| crystal | symmetry | functional | result |
|---|---|---|---|
| Ag2Nb3TeS6 | Amm2 | DFT-r2SCAN | mean Bader charge (Ag) 0.37 e; mean Bader charge (Nb) 1.58 e; mean Bader charge (Te) 0.13 e; mean Bader charge (S) -0.94 e |
| monoclinic Rb2TiSi6O15 | Cc | DFT-r2SCAN | mean Bader charge (Rb) 0.91 e; mean Bader charge (Ti) 2.46 e; mean Bader charge (Si) 3.34 e; mean Bader charge (O) -1.62 e |
| orthorhombic intermetallic SrAgGa3 | Cmcm | DFT-r2SCAN | mean Bader charge (Sr) 1.39 e; mean Bader charge (Ag) -0.62 e; mean Bader charge (Ga) -0.25 e |
| orthorhombic TiNiB3 (titanium nickel boride) | Cmcm | DFT-r2SCAN | mean Bader charge (Ti) 1.54 e; mean Bader charge (Ni) 0.23 e; mean Bader charge (B) -0.59 e |